Calculated properties

Ru₇CoAl₈ in #65, Cu on the Ru site (site 1 of 4), 1/14 substitution by HSE06 hybrid DFT => density of electronic states g(E) within roughly 0.4 eV on either side of the Fermi level 0.401 states/eV per atom
Rb₂CuAuCl₆ in #139, (100) facet, film thickness 10.5 Å by HSE06 hybrid DFT => VBM depth below vacuum 6.55 eV
Ru₂Co₃ in #156, Pd on the Co site (site 4 of 6), Pd doping level: 5.56% by DFT (PBEsol) => cell parameter a 2.606 Å, c lattice constant 20.19 Å, ⟨d_NN⟩ (dopant site, 12-fold coordination) 2.565 Å, per-atom volume change ΔV/V_0 1.211 %
HfScMn₄Al₈ in #123 by MACE-MPA-0 (machine-learned potential) => Hill-averaged shear modulus G_H 74.54 GPa, Young's modulus (Voigt–Reuss–Hill average) 178.5 GPa, Γ-point frequency of the computational cell's topmost phonon branch 370.8 1/cm, ΔH_mix relative to ScMn₂Al₄ (I4/mmm) and HfMn₂Al₄ (I4/mmm) 3.770 meV atom⁻¹, Poisson's ratio from the Hill-averaged bulk and shear moduli 0.198, longitudinal wave velocity of the polycrystalline aggregate 6.167 km/s